Computed values

Compound & Space group & Method & Result \\
\hline
orthorhombic Hf$_2$ZrTiWN$_5$ & Imm2 & r2SCAN meta-GGA & average distance from W to its 6 nearest neighbors 2.209 Å \\
orthorhombic Nb$_3$WO$_8$ (niobium tungsten oxide) & C222 & DFT-LDA & average distance from W to its 6 nearest neighbors 2.023 Å \\
monoclinic NbWS$_2$Se$_2$ & Cm & PBE+D3(BJ) & average distance from W to its 6 nearest neighbors 2.490 Å; average distance from Nb to its 6 nearest neighbors 2.508 Å \\
monoclinic Nb$_3$WS$_3$Se$_4$Te & Cm & r2SCAN+D3(BJ) & average distance from W to its 6 nearest neighbors 2.581 Å; average distance from Nb to its 6 nearest neighbors 2.550 Å \\